First-principles data

1T-MnO2 by r2SCAN+rVV10 => lowest Γ-point phonon frequency excluding acoustic modes (imaginary reported as negative) 448.2 1/cm
Ag1 P1 S3 (Immm) by PET-OMAD-S (machine-learned potential) => lowest Γ-point phonon frequency excluding acoustic modes (imaginary reported as negative) -124.0 1/cm
Ag1 P1 S1 (Pnma) by HSE06 => theoretical electronic band gap 0.9 eV
Cd1 Ga3 Rh2 (Fmmm) by r2SCAN (remark: without LO-TO splitting) => ω_max(Γ) 291 1/cm
Au2 Sc1 Zr1 (P4mm) by HSE06 => D(E) averaged from about 0.4 eV below to about 0.4 eV above E_F 0.726 states/eV per atom
Cr1 O3 Zn1 (R-3) by PBEsol => v_t (polycrystal) 2.478 km s⁻¹, Debye characteristic temperature from elastic data 392.0 K
Al1 As2 Ga3 Sb2 (P3m1), -1% (11-20) biaxial strain by PET-MAD-S 1.6 (machine-learned potential) => strain energy per atom 2.037 meV/atom, avg. in-plane stress (+ = tension) -1.280 GPa
Ba3La4S9 (R3) by PBEsol => mean atomic volume 31 Å3/atom